First-principles data

otherwise H-passivated Si(110) surface, reaction GeH3CH3(g) → GeH2CH3* + H* (dissociative adsorption) at two bonded surface atoms (bare Si and bare Si), in-plane supercell area 1.25 nm² by transition-state theory on rev-vdW-DF2//r2SCAN+rVV10 (remark: r2SCAN+rVV10 missed its lab check on barriers) → log10 of the rate constant of crossing the barrier in s⁻¹ (from the adsorbed state, 800 °C) 10.4, log10 of the rate constant of crossing the barrier in s⁻¹ (from the adsorbed state, 1000 °C) 10.8